## In3AlSe6 (R3), -0.75% biaxial strain in the (0001) plane
SevenNet-0 (machine-learned potential) results
mean atomic volume: 25.3 Å³ per atom

## ordered Mg0.5Cd0.5S0.75Te0.25 (R3m, No. 160)
PET-OMat-S (machine-learned potential) results
mean atomic volume: 27.2 Å³ per atom

## CaZn2Al2 (P4/mmm)
DFT (LDA) results
mean atomic volume: 17.9 Å³ per atom

## AgNi2Ga (P4/mmm, No. 123)
DFT (r2SCAN) results
mean atomic volume: 12.8 Å³ per atom